First-principles data

Formula; Symmetry; Case; Functional; Remark; Result
titanium nitride; Fm-3m; cleavage along the (311) plane, split across an interplanar gap of 0.64 Å, exposing nitrogen on one face and titanium on the opposite face; PBEsol on rescaled r2SCAN geometries; not checked against measurements; "relaxed work of separation (both faces together, in the 1×1 cell) 5.64 J/m²; rigid work of separation (both faces together, unrelaxed) 7.11 J/m²; peak traction (in rigid separation, estimated at r2SCAN's peak opening) 45.8 GPa"
aluminum; Fm-3m; (111) cleavage through a layer of substitutional Te on Al sites, Te areal density 3.63 nm⁻², i.e. 1 per 4 in-plane primitive cells, uncharged cell, interlayer spacing 2.30 Å at the cut; r2SCAN+rVV10 on r2SCAN geometries; "not checked against measurements; the guests' form in the crystal is probably only metastable"; relaxed work of separation (both faces together) 0.731 J/m²
copper; Fm-3m; (111) cleavage through a layer of substitutional In on Cu sites, In areal density 4.52 nm⁻², i.e. 1 per 4 in-plane primitive cells, uncharged cell, interlayer spacing 2.06 Å at the cut; DFT (r2SCAN); not checked against measurements; relaxed work of separation (both faces together) 2.17 J/m²
iron; Im-3m; (110) cleavage through a layer of substitutional Ge on Fe sites, Ge areal density 4.55 nm⁻², i.e. 1 per 4 in-plane primitive cells, uncharged cell, interlayer spacing 1.97 Å at the cut; r2SCAN+rVV10 on rescaled PBEsol geometries; not checked against measurements; relaxed work of separation (both faces together) 5.04 J/m²
WSi2; I4/mmm; cleavage on the (103) plane, C11b structure, cut between atomic planes 2.00 Å apart, with W and Si outermost on both sides; RPBE on rescaled r2SCAN geometries; not checked against measurements; "relaxed work of separation (both faces together, in the 1×1 cell) 4.44 J/m²; rigid work of separation (both faces together, unrelaxed) 4.76 J/m²; peak traction (in rigid separation, estimated at r2SCAN's peak opening) 41.7 GPa"
ZrN; Fm-3m; cleavage on the (100) plane, cut between atomic planes 2.29 Å apart, with Zr and N outermost on both sides; DFT (r2SCAN); not checked against measurements; "relaxed work of separation (both faces together, in the 1×1 cell) 3.18 J/m²; rigid work of separation (both faces together, unrelaxed) 3.61 J/m²; peak traction (in rigid separation) 29.4 GPa; opening at the peak traction 0.45 Å; rigid work of separation per broken bond 1.19 eV"
nickel disilicide; Fm-3m; cleavage along the (111) plane, fluorite lattice, both fracture surfaces ending in Si layers, originally 1.55 Å apart; DFT (r2SCAN); not checked against measurements; "relaxed work of separation (both faces together, in the 1×1 cell) 2.30 J/m²; rigid work of separation (both faces together, unrelaxed) 2.43 J/m²; peak traction (in rigid separation) 24.7 GPa; opening at the peak traction 0.39 Å; rigid work of separation per broken bond 0.38 eV"
ruthenium aluminide; Pm-3m; cleavage along the (310) plane, interlayer spacing 0.94 Å at the cut, mixed Ru/Al termination on both faces; RPBE on rescaled r2SCAN geometries; "not checked against measurements; may be of another magnetic state"; "relaxed work of separation (both faces together, in the 1×1 cell) 4.65 J/m²; rigid work of separation (both faces together, unrelaxed) 5.08 J/m²; peak traction (in rigid separation, estimated at r2SCAN's peak opening) 31.0 GPa"